First-principles data

Task: estimate the DFT-r2SCAN result for tetragonal Pt3Al (space group P4/mbm).
Answer: bulk modulus 242 GPa